| Crystal | Symmetry | System | Method | Remark | Result |
|---|---|---|---|---|---|
| H_i in amorphous InGaZnO4 generated with a cooling rate of 270 K/ps | - | 168-atom sample no. 2 | HSE06 + transition-state theory with r2SCAN prefactors | a learned potential made the glass; the activation energy is too high, to judge by measurements | E_a of defect diffusion in charge state +1, 100–400 °C 1.52 eV; log10 of the Arrhenius prefactor of the diffusivity in cm²/s for charge +1 between 100 and 400 °C -1.1 |
| dissociation of adsorbed N2H4 into adsorbed NH2NH and H on Ru(0001) at an EtCp precoverage of 1.9 nm⁻² | - | 1.59 nm² cell | harmonic transition-state theory on r2SCAN+rVV10//rev-vdW-DF2 | the same calculation in rev-vdW-DF2 missed its lab check on clean surfaces' barriers; any barrier to entering the layer is left out | base-10 logarithm of the reaction probability per incident gas molecule at 300 °C, if not blocked by the layer 0.0 |
| W(NtBu)2(NMe2)2 adsorbed on bare Ge(100), with buckled dimers (p(2×2)) | - | coverage 0.39 per nm², intact | ωB97M-V//r2SCAN+rVV10 | the same calculation in r2SCAN+rVV10 missed its lab check | ΔE_ads (negative means binding) -2.54 eV |
| amorphous oxide with a metal composition of In:Ga:Zn = 3:1:2 | - | Zn atom (bonded to 5 O at 1.98 to 2.42 Å), defect-free, quenched sample 5 | DFT (r2SCAN) | such values missed their lab check; a learned potential made the glass; the sign means little, as η is near 1 | ⁶⁷Zn NMR quadrupolar coupling parameter C_Q -7.7 MHz; η_Q 0.95 |
| pristine C54 TiSi2(001) | - | surface Ti atom (bonded to 8 Si, and to Cl and Mo of the adsorbate; level with the adsorbate-free surface's top heavy atom) beside intact adsorbed MoO2Cl2, coverage 0.64 per nm² | PBEsol ΔSCF on r2SCAN+rVV10 geometries | its lab check passed, but had no case like this; the thin slab distorts; the surface is metastable, as it has a lower form; partly dissociated, with a bond stretched by over 18%; its calibration, in a metal, may not carry over; at best metastable, as a reacted form is lower | Ti 2p3/2 binding energy (referenced to the Fermi level, calibrated to one measured line) 453.94 eV |
| Ta((CH3)3CN)(N(CH3)2)2N adsorbed on N-terminated ε-TaN(10-11) | - | - | r2SCAN+rVV10//rev-vdW-DF2 | the same calculation in rev-vdW-DF2 missed its lab check | E_form using solid Ta and CH4, NH3 and H2 gases as references 1.70 eV |
| free-standing (101) slab of tetragonal (P42/nmc) ZrO2 with 3 cation layers | - | indexed on a 3.6 × 3.6 × 5.2 Å cell, in-plane lattice relaxed, with areas as cut, bare | r2SCAN+rVV10 | not checked against measurements; the film left that phase as it relaxed, and what it became depends on the search | average bond length of 3-fold coordinated surface O 2.18 Å; average Bader charge of 3-fold coordinated surface O -1.34 e; average bond length of 4-fold coordinated surface O 2.18 Å; average Bader charge of 4-fold coordinated surface O -1.35 e |
| bcc W(110) / Si-terminated fluorite NiSi2(111) junction | - | listed from the bottom up, matched at 15:8 surface cells, strained by up to 2%, each crystal's close-packed rows turned from the last one's by 5° | LAK + Landauer transport | the same calculation in r2SCAN missed its lab check on sharp joins of pure metals; an idealized interface | specific resistance 3.39 fΩ m²; ⟨R⟩ for electrons impinging from the bottom W lead 73.1 %; R̄ for electrons incident from the upper NiSi2 61.6 %; G/A (Landauer) 0.1988 ×10¹⁵ S/m² |
| gaseous AsF3 | - | name: arsenic trifluoride | ωB97X-D3(BJ) | - | central atom–ligand distance d(As–F) 1.717 Å; θ(F–As–F) 96 ° |
| 4H-SiC | P63mc | As_Si-C_Si pair, 4H polytype, charge +1, C1 symmetry, local vibrational mode: the 3rd highest of 6 found about its light atoms, mostly of atoms other than the defect's C, in a phonon gap | DFT (r2SCAN) | the defect has a further local mode, which wasn't calculated | fraction of the mode's kinetic energy localized on the defect's C atom 0.03 |
| polar orthorhombic HfO2 (space group 29) with cation-site Sr at 3.12% and compensating O vacancies on 1.56% of the O sublattice | - | (111) film at 0% biaxial strain, one quasi-random Hf31SrO63 cell, single domain, axis 1 the long one and 3 along the polarization as counted from fluorite | r2SCAN+rVV10 | not checked against measurements | elastic constant C11 390 GPa; elastic constant C22 390 GPa; elastic constant C33 387 GPa; elastic constant C23 126 GPa; elastic constant C13 116 GPa; elastic constant C12 149 GPa |
| an adatom of Se on free-standing monolayer 2H-MoSe2 | - | - | r2SCAN+rVV10 | not checked against measurements | formation energy in the neutral charge state (μ_Se from bulk Se) 1.31 eV; neutral defect formation energy (Mo-rich) 2.33 eV; neutral defect formation energy (Se-rich) 1.31 eV |
| the gas-phase dissociative electron attachment e⁻ + Ir(CO)(PF3) → Ir(PF3)⁻ + CO | - | - | B2GP-PLYP-D3(BJ)//ωB97X-D3(BJ) | not checked against measurements; includes a large, rough spin-orbit shift; a ground state's spin is unsure | reaction threshold energy from thermochemistry at 0 K 0.62 eV |
| Sc(CH3C(O)CHC(CH2)O)(acac)2 adsorbed on Al/Sc-terminated Al3Sc(111) | - | acac: acetylacetonate | optB88-vdW//rev-vdW-DF2 | the same calculation in rev-vdW-DF2 missed its lab check | E_form using solid Sc and CH4, H2O and H2 gases as references 6.56 eV |
| gas-phase dissociation SiMe2(NH2)⁺ → SiMe2⁺ + NH2 | - | - | ωB97M-V//ωB97X-D3(BJ) | not checked against measurements | 0 K dissociation energy 5.53 eV |
| CH4 adsorbed on Si-terminated IrSi(011) (axes b < a < c) | - | - | optB88-vdW//rev-vdW-DF2 | the same calculation in rev-vdW-DF2 missed its lab check | binding energy to the surface (negative if bound) -0.19 eV |
| anatase TiO2 with 2 Ga for Ti and 1 O vacancy in 16 formula units | - | lowest arrangement found, stress-free, space group P2/m, the ideal anatase cell's axes a ≤ b | PBEsol on r2SCAN+rVV10 geometries | this method missed its lab check; its symmetry isn't settled | electronic contribution to the permittivity along a 6.30; ε^∞_bb 5.95; high-frequency relative permittivity parallel to the c axis 5.82 |
| single gas-phase pair of neutral Ne and Ta atoms | - | lowest electronic state found, relative to the separate atoms | scalar-relativistic ωB97M-V | not checked against measurements; lacks spin-orbit coupling, which matters here | interaction potential at an internuclear distance of 0.8 Å 194.0 eV; interaction potential at an internuclear distance of 0.9 Å 120.1 eV; interaction potential at an internuclear distance of 1 Å 76.78 eV; interaction potential at an internuclear distance of 1.1 Å 49.76 eV; interaction potential at an internuclear distance of 1.2 Å 32.42 eV; interaction potential at an internuclear distance of 1.3 Å 21.18 eV |
| amorphous ternary oxide containing gallium and zinc in a mole ratio of 1 to 5 | - | Zn atom (bonded to 3 O; 3.84 Å from the defect) at interstitial H (charge -1; as H on metal; nearest metals Ga at 1.6 Å, Zn at 2.0 Å, Zn at 2.8 Å, Zn at 2.9 Å and Zn at 3.1 Å) | HSE06 on r2SCAN geometries | such values missed their lab check; a learned potential made the glass; usually not the lowest form at this charge; includes a lasting rearrangement of the glass | ⁶⁷Zn NMR quadrupolar coupling parameter C_Q 53.4 MHz |
| clean TiN(100) surface | - | ordered monolayer of the thiol C6H6S (R-SH → RS* + ½ H2, R = phenyl), 3.74 molecules per nm², 1 per cell | r2SCAN+rVV10 on rev-vdW-DF2 geometries | this kind of calculation missed its lab check; such changes were mostly too negative | work-function modification Δϕ due to the coating 1.04 eV |
| Mo | Im-3m | freestanding (100) thin film (t = 1.1 nm), 7 atomic layers, with 10.1 N atoms/nm² adsorbed in an ordered layer on the top face, 300 K, current along [011] | DFT (r2SCAN) | not checked against measurements; magnetic here, unlike the bulk, perhaps spuriously; another spin state competes; for the clean film: functionals differ widely on its moments | G_bal/G_bal,clean along the same crystal direction 0.896 |
| first transition state in the aqueous cleavage of the Al-O bond of [Al(OH)3-OSi(OH)3]⁻ (a cluster model of a silicate of Al) by HF2⁻ | - | 3 further explicit waters, etchant at 1 mol/L, a path on which the metal first binds the new group; at this point: Al-F forms | ωB97M-V/SMD//B3LYP-D4 | continuum solvation is poor at so high a charge | Al-O WBO (bond to leaving group) 0.56; IAO partial charge of the central Al 1.49 e; net atomic charge of the leaving O from IAO population analysis -1.07 e; Wiberg bond index (WBI) for the incipient Al–F bond 0.18 |
| hydroxyl-covered (0001) face of alpha-Al2O3 bearing 15.3 bridged OH groups per square nanometre | - | F atom (bonded to B; accepting 2 H bonds from O; one of 3 alike) of intact adsorbed BF3, coverage 0.73 per nm² | PBEsol ΔSCF on r2SCAN+rVV10 geometries | its lab check passed, but had no case like this | fluorine 1s ionisation energy referred to the adsorbate-free surface's vacuum level after calibration against a single measured line 690.58 eV |
| fluorine incorporated in place of oxygen in an amorphous oxide of In, Ga and Zn in the atomic ratio 2:1:3 | - | at an O site originally bonded to In at 2.15 Å, In at 2.18 Å, In at 2.22 Å, In at 2.28 Å | DFT (r2SCAN) | a learned potential made the glass; not checked against measurements; one site in one model | ΔE for filling V_O with ½F2 (q = +2 → +1, E_F = E_CBM, negative if favorable) -4.04 eV |